Computed values

formula & space group & functional & result \\
\hline
rhombohedral Na₃Y₃TcO₈ & R-3m & r2SCAN shifted to the HSE06 gap & zero-frequency electronic refractive index 1.86; ion-clamped dielectric constant 3.45; refractive index at a wavelength of 589 nm 1.89; birefringence Δn at long wavelengths 0.140; Δn(589 nm) 0.154; Abbe number (νd) 33 \\
monoclinic Fe₄NiPt₃ & C2/m & DFT (r2SCAN) & magnetic moment per atom 1.8 μ_B/atom \\
monoclinic SrPd₂Sn₂ & P2₁/m & DFT (r2SCAN) & optical reflectivity R at 450 nm 45 %; optical reflectivity R at 550 nm 65 %; optical reflectivity R at 633 nm 71 %; optical reflectivity R at 650 nm 72 % \\
orthorhombic La₃WC₃ & Cmcm & DFT (r2SCAN) & mean Bader basin volume V_Bader of La 22.1 Å^3; mean Bader basin volume V_Bader of W 20.9 Å^3; mean Bader basin volume V_Bader of C 18.0 Å^3 \\
Ba8RhPt3 & R-3m & r2SCAN+rVV10 & ε″ (interband, 0.5 eV) 33; ε″ (interband, 0.75 eV) 23; ε″ (interband, 1 eV) 15; ε″ (interband, 1.25 eV) 11; ε″ (interband, 1.5 eV) 10; ε″ (interband, 2 eV) 8.7 \\
tetragonal NbMn₂Ga₅ & I4/mmm & DFT (r2SCAN) & saturation magnetization 0.56 T; spin polarization ratio at the Fermi level -5 % \\
monoclinic ZnVO₃F & P2₁/m & DFT (r2SCAN) & theoretical lowest direct bandgap 2.86 eV \\
Ag4In5Ga2 & P-1 & DFT (r2SCAN) & 11 component of the elastic stiffness tensor in Voigt notation 106 GPa; 12 component of the elastic stiffness tensor in Voigt notation 47.6 GPa; 13 component of the elastic stiffness tensor in Voigt notation 43.0 GPa; 22 component of the elastic stiffness tensor in Voigt notation 67.7 GPa; 23 component of the elastic stiffness tensor in Voigt notation 51.1 GPa; 33 component of the elastic stiffness tensor in Voigt notation 103 GPa \\
HgCdSe2 & Pmn21 & hybrid DFT (HSE06) & theoretical lowest direct bandgap 0.61 eV; theoretical band gap in the presence of spin-orbit coupling 0.49 eV; theoretical smallest same-k valence-to-conduction gap with SOC 0.49 eV \\
triclinic BaCuCr₂O₈ & P-1 & r2SCAN+U & number of electrons in occupied 2p states per O atom 4.8; O 2p-band center vs. VBM (occupied states) -2.48 eV \\
monoclinic Sn₄O(PO₄)₂ & P2₁/c & DFT (r2SCAN) & number of electrons in occupied 2p states per O atom 5.0; O 2p-band center vs. VBM (occupied states) -4.05 eV \\
orthorhombic V₁₂PtAl₃ & Pmmm & DFT (r2SCAN) & V 3d contribution to N(EF) in states per eV per V atom 1.24; Pt 5d contribution to N(EF) in states per eV per Pt atom 0.17; Al 3p contribution to N(EF) in states per eV per Al atom 0.24 \\
monoclinic YAgBr₄ & C2/m & r2SCAN+rVV10 & energy above the hull (EAH) 24 meV per atom; cohesive energy 3.78 eV atom⁻¹; ρ_calc 4.73 g/cm3 \\
orthorhombic Mg₂CrRh₃ & Cmmm & DFT (r2SCAN) & Cr 3d contribution to N(EF) in states per eV per Cr atom 0.47; Rh 4d contribution to N(EF) in states per eV per Rh atom 0.36 \\
monoclinic Sc₃Pt₂Ga₄ & C2/m & DFT (r2SCAN) & density of states at the Fermi level with spin-orbit coupling 0.29 per eV per atom \\
Ga2O3 & Pbcn & DFT (r2SCAN) & nearest-neighbour Ga–O distance 1.93 Å \\